Simulation summary

According to r²SCAN-L, TaNbN in P4/nmm has a volume per atom of 13 Å^3/atom.
According to PET-OMat-S (machine-learned potential), Ti2RhPtGe2 in P-6m2 has a formation energy from the elements of -0.7 eV atom⁻¹.
At the SevenNet-0+D3(BJ) (machine-learned potential) level, monoclinic Mg4HgZnO6 in C2/m, monoclinic shows a lowest Γ-point phonon frequency excluding acoustic modes (imaginary reported as negative) of 11.24 cm^-1.
According to r²SCAN, ZnCdGa4O8 in C2/m (+1.2% shear strain between [001] and [010]) has a lowest Γ-point phonon frequency excluding acoustic modes (imaginary reported as negative) of 77.84 cm^-1, an average high-frequency dielectric constant of 4.161 and an isotropically averaged refractive index n(λ → ∞) of 2.040.